Simulation summary

According to DFT-r2SCAN, orthorhombic NiSi (nickel monosilicide) [Pnma, orthorhombic] (MnP-type structure, axes b < a < c, in uniaxial strain normal to (001), lateral lattice held) (remark: not well converged with the k-mesh, so an early peak may not be real) has a σ_true at 1.2% tensile strain of 2.92 GPa, a σ_true at 3% tensile strain of 7.08 GPa, a σ_true at 6% tensile strain of 12.7 GPa and a σ_true at 9% tensile strain of 16.8 GPa. According to DFT-PBEsol, cubic CuI (cuprous iodide) [F4̄3m, cubic] (in tension along [111], other stresses relaxed) has a σ_true at 15% tensile strain of 8.40 GPa, a σ_true at 15.6% tensile strain of 8.49 GPa, a σ_true at 16.2% tensile strain of 8.38 GPa, a σ_true at 16.6% tensile strain of 2.84 GPa, a σ_true at 16.9% tensile strain of 2.61 GPa and a σ_true at 17.5% tensile strain of 2.23 GPa. According to DFT-r2SCAN, ordered P-for-Ge substitution (1 per 16 Ge sites) in Ge (germanium) [Fd3̄m, cubic] (neutral Ge15P cell of symmetry R3m, in tension along [111], other stresses relaxed) has a σ_true at 1% tensile strain of 0.94 GPa, a σ_true at 2.5% tensile strain of 2.60 GPa, a σ_true at 5% tensile strain of 5.11 GPa, a σ_true at 7.5% tensile strain of 7.43 GPa, a σ_true at 10% tensile strain of 9.43 GPa and a σ_true at 12.5% tensile strain of 11.0 GPa. At the DFT-PBEsol level, hexagonal Be (beryllium) [P6₃/mmc, hexagonal] (in tension along [0001], other stresses relaxed) shows a σ_true at 15% tensile strain of 23.8 GPa, a σ_true at 17.5% tensile strain of 23.7 GPa, a σ_true at 20% tensile strain of 23.6 GPa, a σ_true at 22.5% tensile strain of 23.4 GPa and a σ_true at 25% tensile strain of 23.2 GPa. At the DFT-r2SCAN level, cubic SiC (silicon carbide) [F4̄3m, cubic] (in uniaxial strain normal to (111), lateral lattice held) shows a σ_true at 1.2% tensile strain of 6.72 GPa, a σ_true at 3% tensile strain of 16.0 GPa, a σ_true at 6% tensile strain of 29.3 GPa, a σ_true at 9% tensile strain of 39.4 GPa, a σ_true at 12% tensile strain of 45.9 GPa and a σ_true at 15% tensile strain of 47.7 GPa. At the DFT-PBEsol level, cubic GaN (gallium(III) nitride) [F4̄3m, cubic] (in tension along [100], other stresses relaxed) shows a σ_true at 1% tensile strain of 1.71 GPa, a σ_true at 2.5% tensile strain of 4.44 GPa, a σ_true at 5% tensile strain of 9.42 GPa, a σ_true at 7.5% tensile strain of 14.8 GPa, a σ_true at 10% tensile strain of 20.6 GPa and a σ_true at 12.5% tensile strain of 26.5 GPa. At the DFT-r2SCAN level, tetragonal TaAl₃ (tantalum trialuminide) [I4/mmm, tetragonal] (D022 structure, in tension along [100], other stresses relaxed) shows a σ_true at 1% tensile strain of 2.27 GPa, a σ_true at 2.5% tensile strain of 5.60 GPa, a σ_true at 5% tensile strain of 10.9 GPa, a σ_true at 7.5% tensile strain of 15.6 GPa, a σ_true at 10% tensile strain of 19.5 GPa and a σ_true at 12.5% tensile strain of 22.5 GPa. At the DFT-PBEsol level, Ga2O3 [R-3c] (corundum-type structure, in tension along [0001], other stresses relaxed) (remark: past the first instability in r2SCAN) shows a σ_true at 12.5% tensile strain of 33.8 GPa, a σ_true at 15% tensile strain of 39.5 GPa, a σ_true at 17.5% tensile strain of 44.2 GPa, a σ_true at 20% tensile strain of 46.6 GPa, a σ_true at 20.7% tensile strain of 46.5 GPa and a σ_true at 21.2% tensile strain of 46.5 GPa. At the DFT-r2SCAN level, hexagonal TiB₂ (titanium diboride) [P6/mmm, hexagonal] (AlB2-type structure, in tension along [2-1-10], other stresses relaxed) shows a σ_true at 1% tensile strain of 6.38 GPa, a σ_true at 2.5% tensile strain of 15.3 GPa, a σ_true at 5% tensile strain of 28.7 GPa, a σ_true at 7.5% tensile strain of 40.2 GPa, a σ_true at 10% tensile strain of 49.9 GPa and a σ_true at 12.5% tensile strain of 57.7 GPa. At the DFT-PBEsol level, Cu3Sn [Pmmn] (D0a structure, axes b < c < a, in tension along [100], other stresses relaxed) shows a σ_true at 1% tensile strain of 1.15 GPa, a σ_true at 2.5% tensile strain of 2.55 GPa, a σ_true at 5% tensile strain of 4.36 GPa, a σ_true at 7.5% tensile strain of 5.41 GPa, a σ_true at 8.8% tensile strain of 5.94 GPa and a σ_true at 10% tensile strain of 6.16 GPa. At the RPBE level, hexagonal ZnO (zinc(II) oxide) [P6₃mc, hexagonal] (wurtzite structure, in uniaxial strain normal to (0001), lateral lattice held) shows a σ_true at 12% tensile strain of 15.6 GPa and a σ_true at 15% tensile strain of 6.99 GPa. According to RPBE, TaC [Fm-3m] (in tension along [111], other stresses relaxed) (remark: past the first instability in r2SCAN) has a σ_true at 12.5% tensile strain of 47.8 GPa, a σ_true at 15% tensile strain of 55.3 GPa, a σ_true at 17.5% tensile strain of 61.7 GPa, a σ_true at 20% tensile strain of 67.3 GPa, a σ_true at 22.5% tensile strain of 72.2 GPa and a σ_true at 25% tensile strain of 76.0 GPa. According to r²SCAN+rVV10, rhombohedral Sb₂Te₃ (antimony tritelluride) [R3̄m, rhombohedral] (tetradymite structure, in tension along [10-10], other stresses relaxed) (remark: past the first instability in r2SCAN+rVV10) has a σ_true at 7.5% tensile strain of 3.71 GPa, a σ_true at 10% tensile strain of 4.43 GPa, a σ_true at 11.2% tensile strain of 4.50 GPa, a σ_true at 12.5% tensile strain of 4.60 GPa, a σ_true at 15% tensile strain of 5.03 GPa and a σ_true at 17.5% tensile strain of 5.53 GPa. According to DFT-PBEsol, ordered W-for-Ti substitution (1 per 8 Ti sites) in TiN (titanium mononitride) [Fm3̄m, cubic] (neutral Ti7WN8 cell of symmetry Fm-3m, in tension along [100], other stresses relaxed) has a σ_true at 13.6% tensile strain of 35.2 GPa, a σ_true at 15% tensile strain of 35.1 GPa and a σ_true at 17.5% tensile strain of 34.0 GPa. At the RPBE level, Mo3Si [Pm-3n] (Cr3Si-type structure, in tension along [111], other stresses relaxed) shows a σ_true at 15% tensile strain of 27.0 GPa, a σ_true at 17.5% tensile strain of 28.3 GPa, a σ_true at 20% tensile strain of 28.5 GPa and a σ_true at 22.5% tensile strain of 27.8 GPa. According to DFT-r2SCAN, ordered Pb-for-W substitution (1 per 16 W sites) in W (tungsten) [Im3̄m, cubic] (neutral W15Pb cell of symmetry Pm-3m, in tension along [100], other stresses relaxed) has a σ_true at 1% tensile strain of 3.42 GPa, a σ_true at 2.5% tensile strain of 8.05 GPa, a σ_true at 5% tensile strain of 14.4 GPa, a σ_true at 7.5% tensile strain of 19.0 GPa, a σ_true at 10% tensile strain of 21.4 GPa and a σ_true at 12.5% tensile strain of 22.2 GPa.